Simulation summary

## LiYF4 (lithium yttrium fluoride) in I41/a, No. 88, (001) surface, slab thickness = 5.3 Å
HISS results
ionization potential: 11.2 eV

## ordered Sc0.5In0.5N(010) slab in Pmma, No. 51, slab thickness = 8.1 Å
r2SCAN meta-GGA results
ionization potential: 3.8 eV

## Ag3 Au1 S2(010) slab in Ibam, No. 72, slab thickness = 6.3 Å
r2SCAN meta-GGA results
ionization potential: 5.2 eV

## Cd2 P2 Ra1(100) slab in I4/mmm, No. 139, slab thickness = 8.5 Å
r2SCAN meta-GGA results
ionization potential: 3.7 eV

## MgZn3Se3Te in P3m1, (11-20) surface, 6.2 Å film
HISS results
ionization potential: 6.4 eV

## ordered Mg0.4Zn0.6S(100) slab in Imm2, No. 44, slab thickness = 3.9 Å
rMS-RPBEl results
ionization potential: 6.3 eV

## Sr3In2P4 in Pnnm, (001) surface, 6.4 Å film
DFT (PBEsol) results
ionization potential: 3.9 eV

## ordered CdSe0.2Te0.8(100) slab in Imm2, No. 44, slab thickness = 9.1 Å
DFT (PBEsol) results
ionization potential: 5.4 eV